DFT results

Crystal, Functional, Remark, Thermochemical threshold at 0 K [eV]
dissociation of an isolated RuH2(CO)4 molecule into RuH(CO)4 and H⁻ upon capture of a free electron, B2GP-PLYP-D3(BJ)//ωB97X-D3(BJ), not checked against measurements, 2.49
gas-phase dissociative ionization e⁻ + TaCl5(PMe3) → TaCl4(PMe3) + Cl⁺ + 2 e⁻, ωB97M-V//ωB97X-D3(BJ), not checked against measurements, 16.58